Simulation summary

Task: estimate the r²SCAN+rVV10 result for niobium telluride (Nb3Te2) in I4/mmm.
Answer: plasma frequency along a 4.94 eV, plasma frequency along b 4.94 eV, plasma frequency along c 1.53 eV and highest plasma frequency of any direction 4.94 eV

Task: estimate the r²SCAN+rVV10 result for the Ba-Rh-Au compound Ba2RhAu in P6_3/mmc.
Answer: plasma frequency along a 1.68 eV, plasma frequency along b 1.68 eV, plasma frequency along c 2.38 eV and highest plasma frequency of any direction 2.38 eV

Task: estimate the r²SCAN+rVV10 result for tantalum telluride (Ta2Te3) in C2/m.
Answer: plasma frequency along a 1.77 eV, plasma frequency along b 1.90 eV, plasma frequency along c 1.63 eV and highest plasma frequency of any direction 1.90 eV

Q: What does r²SCAN+rVV10 give for Sb4AsTe7 in P-3m1?
A: The plasma frequency along a is 2.39 eV, the plasma frequency along b is 2.39 eV, the plasma frequency along c is 1.45 eV and the highest plasma frequency of any direction is 2.39 eV.

Q: What does r²SCAN+rVV10 give for η-MgZn2 in P63/mmc?
A: The plasma frequency along a is 5.28 eV, the plasma frequency along b is 5.28 eV, the plasma frequency along c is 5.33 eV and the highest plasma frequency of any direction is 5.33 eV.

Task: estimate the r²SCAN+rVV10 result for LiLu2Te3 in Immm.
Answer: plasma frequency along a 3.81 eV, plasma frequency along b 3.70 eV, plasma frequency along c 2.93 eV and highest plasma frequency of any direction 3.81 eV

Task: estimate the r²SCAN+rVV10 result for Cu2Sb-type manganese aluminum germanide.
Answer: plasma frequency along a 3.58 eV, plasma frequency along b 3.58 eV, plasma frequency along c 3.69 eV, highest plasma frequency of any direction 3.69 eV and excess of the majority spin's squared plasma frequency over the minority's 5.5 eV²

Task: estimate the r²SCAN+rVV10 result for potassium barium niobium oxide (K3BaNb4O12) in Im-3m.
Answer: plasma frequency along a 2.89 eV, plasma frequency along b 2.89 eV, plasma frequency along c 2.89 eV and highest plasma frequency of any direction 2.89 eV

Task: estimate the r²SCAN+rVV10 result for Bi3Se2S2 in C2/m.
Answer: plasma frequency along a 1.99 eV, plasma frequency along b 4.47 eV, plasma frequency along c 1.48 eV and highest plasma frequency of any direction 4.47 eV

Task: estimate the r²SCAN+rVV10 result for nickel selenide (Ni2Se3) in P-31c.
Answer: plasma frequency along a 2.40 eV, plasma frequency along b 2.40 eV, plasma frequency along c 3.21 eV and highest plasma frequency of any direction 3.21 eV

Task: estimate the r²SCAN+rVV10 result for palladium telluride (Pd5Te) in C2/m.
Answer: plasma frequency along a 4.20 eV, plasma frequency along b 3.94 eV, plasma frequency along c 4.44 eV and highest plasma frequency of any direction 4.44 eV

Q: What does r²SCAN+rVV10 give for 1T-LiTiSe2 in P-3m1?
A: The plasma frequency along a is 1.91 eV, the plasma frequency along b is 1.91 eV, the plasma frequency along c is 0.79 eV and the highest plasma frequency of any direction is 1.91 eV.